Computed values

Calculations on MgHfVN3 in C2/m with r2SCAN yield a magnetic moment of 0.0 μ_B/atom.
With r2SCAN, we obtain for Hf2Ti3Co8In3 in Pm-3m a B0 of 151 GPa.
With HSE06, we obtain for W9O3N13 in Cm a volume of 10 Å^3/atom.
With r2SCAN, we obtain for Ba3RuP3 in C2/m (remark: the magnetic order is undecided) a magnetic moment of 0.0 μ_B/atom.
Calculations on Hf3Se4 in Pnnm with r2SCAN+rVV10 yield a modulus of rigidity of 60 GPa and a Young's modulus (Y) of 149 GPa.
With r2SCAN+U, we obtain for Sc2CrMoN4 in Cc a density ρ of 5.75 g/cm^3.
With r2SCAN+rVV10, we obtain for Mg2VSe4F in Pm a volume of 20 Å^3/atom.
Calculations on Cr3O5 in P-1 with r2SCAN+U yield a volume of 11 Å^3/atom.